formula  symmetry  theory  remark  heat of formation [eV per atom]
Cs2LaBiS4  P2/m  PBEsol  -  -1.37
tetragonal AuCuGa2Te4 (gold copper gallium telluride)  I-42m, #121  SOGGA  -  -0.16
NbRhNi4  F-43m  r²SCAN  -  -0.25
defect chalcopyrite CdAl2Te4  I-4  PET-OMat-S (machine-learned potential)  -  -0.48
orthorhombic MgSb2 (magnesium antimonide)  Pna2_1, #33  PBEsol  -  -0.09
tetragonal BaCd2AuZn intermetallic  I4mm, #107  PET-MAD-S 1.6 (machine-learned potential)  -  -0.44
tetragonal Al5P2As2Sb  I-4m2, #119  LDA  doubtful: it includes the strain energy of another functional's geometry  -0.42
Li2PdO3  C2/m  r²SCAN  -  -1.45
orthorhombic Sr2Zn3NiSi4N2  C222, #21  PBEsol  -  -0.54
AlIn3SbAs3  Pm  rMS-RPBEl  -  -0.23
trigonal In2B4As3Bi3  P3m1, #156  PBEsol  -  0.46
rhombohedral HfGeS2  R-3m, #166  PBEsol  -  -0.96
trigonal KCaBiI6 (potassium calcium bismuth iodide)  P312, #149  r²SCAN  -  -1.39
monoclinic ZrTi2Pt3GeSi2  Cm, #8  r²SCAN  -  -1.06
triclinic Ti3Se3S2Te  P1, #1  r2SCAN+rVV10  -  -1.32
triclinic TlHHfF6  P1, #1  LDA  doubtful: it includes the strain energy of another functional's geometry  -2.97
KHBr2  P63/mmc  r²SCAN  -  -1.20
tetragonal ordered MgS0.5Se0.5  I-42d, #122  PET-OMat-S (machine-learned potential)  -  -1.33
GdNbO4  I41/amd  r²SCAN  -  -3.30
trigonal HgCd3Se3Te  P3m1, #156  PBEsol  -  -0.44
cubic W2Rh intermetallic  Fd-3m, #227  PBEsol  -  0.40
Sr2RuH6  Fm-3m  PET-MAD-S 1.6+D3(BJ) (machine-learned potential)  -  -0.69
Mg2RuIn  Imm2  r²SCAN  -  -0.12
Hg4OTe3  P3m1  vdW-DF2  -  0.08
RbScC2S6  R-3  PBEsol  -  -0.46
KRbO2  Imm2  MS-PBEl  -  -1.02
rhombohedral In5Ga2As3Sb4  R3m, #160  PET-MAD-S 1.6 (machine-learned potential)  -  -0.26
tetragonal IrRhPt4Al6 intermetallic  I4/mmm, #139  revTPSS  doubtful: it includes the strain energy of another functional's geometry  -0.95
rhombohedral BiAlO3 (bismuth aluminum oxide)  R-3, #148  rVV10  -  -2.23
Rb2NaAgTiS4  C222  MACE-MPA-0+D3(BJ) (machine-learned potential)  -  -1.20
monoclinic Cs2KTl3I6 (cesium potassium thallium iodide)  Cm, #8  MACE-MPA-0 (machine-learned potential)  -  -1.21
W3P2N  R32  r²SCAN  -  -0.10